## Eu(OH)At (space group Pnma)
r²SCAN results
electrons per atom (filled shells, H 1s): 0.3
band centre from the valence band top (filled shells, H 1s): -8.86 eV
electrons per atom (filled shells, At 6p): 5.3
band centre from the valence band top (filled shells, At 6p): -4.16 eV

## Sr3Pd6As4P2 (space group Immm)
r²SCAN results
unscreened plasma energy of free electrons: 3.86 eV
least unscreened plasma energy over polarisations: 2.37 eV
lowest plasmon: 13.67 eV
plasmonic quality −ε1/ε2 at 633 nm: 0.01
sunlight absorbed by an opaque piece: 49 %
daylight through a 10 nm film: 42 %

## monoclinic GaSnF4 (space group No. 12)
r²SCAN results
electrons per atom (filled shells, Sn 5p): 0.8
band centre from the valence band top (filled shells, Sn 5p): -3.88 eV
electrons per atom (filled shells, F 2p): 5.6
band centre from the valence band top (filled shells, F 2p): -3.98 eV

## monoclinic K3Ce2AcS6 (space group No. 12)
r2SCAN+rVV10 shifted to the HSE06 gap results
refractive index at long wavelengths: 1.98
electronic permittivity: 3.92
refractive index at 589 nm: 2.03
birefringence at long wavelengths: 0.094
birefringence at 589 nm: 0.108
Abbe number: 26

## tetragonal K3TlI4 (space group No. 139)
r2SCAN+rVV10 shifted to the HSE06 gap results
onset of direct absorption at 1 per μm: 3.62 eV
theoretical onset above band gap: 0.01 eV
onset of direct absorption at 10 per μm: 3.89 eV
direct absorption at 589 nm: 0.00 per μm
efficiency of an ideal solar cell 0.5 μm thick by direct absorption: 0.8 %

## tetragonal Pd6ZnSi (space group No. 139)
r²SCAN results
states at the Fermi level: 0.46 per eV per atom

## cubic Ce3ThO8 (space group No. 221)
r2SCAN with spin–orbit coupling results
valence spin splitting: 0.00 meV
valence spin splitting coefficient α: 0.00 eV Å
conduction spin splitting: 0.00 meV
conduction spin splitting coefficient α: 0.00 eV Å

## ScMg2Zn3 (space group P4/mmm)
r²SCAN results
resistivity times mean free path along worst axis: 13.4 ×10⁻¹⁶ Ω m²
spin polarisation of current: -10 %

## tetragonal ordered Mg3In0.75Al0.25 (space group No. 123)
r²SCAN results
electrons per atom (filled shells, In 5s): 1.7
band centre from the Fermi level (filled shells, In 5s): -5.60 eV
electrons per atom (filled shells, In 5p): 3.5
band centre from the Fermi level (filled shells, In 5p): -2.50 eV
electrons per atom (filled shells, Al 3p): 3.5
band centre from the Fermi level (filled shells, Al 3p): -2.41 eV

## monoclinic SrCaN (space group No. 12)
r2SCAN+rVV10 results
energy of formation: -0.82 eV per atom

## orthorhombic Mg6InSn5 (space group No. 71)
r²SCAN results
bulk modulus: 50 GPa

## monoclinic Y2Sc4In3C3 (space group No. 15)
r²SCAN results
field gradient Vzz (Y): 2.30 ×10²¹ V/m²
field gradient's asymmetry (Y): 0.28